DFT results

Crystal & System & Functional & Remark & Result \\
\hline
unsupported 8-cation-layer (011) slab cleaved from ferroelectric o-HfO$_2$ (Pca21) & polar axis c, with 3 H2O taken up on each face and 1 × (H⁺ taken off on the positive face and H⁺ added on the negative face) per 37 Å² cell & LDA on r2SCAN+rVV10 geometries & not checked against measurements & surface formation energy (mean of both faces, relative to the crystal and free H2O at 0 K) -0.51 J/m^2; E$_{form}$ from bulk monoclinic P21/c and free molecular H$_2$O at 0 K -99.7 meV per cation; energy of the uncleaved crystal above the bulk monoclinic phase (space group P21/c) 48.6 meV per cation \\
the gas-phase dissociative ionization e⁻ + ZrHCl2 → ZrHCl⁺ + Cl + 2 e⁻ & - & PBE0-D3(BJ)//ωB97X-D3(BJ) & not checked against measurements & thermochemical threshold E$_{th}$(0 K) 12.34 eV \\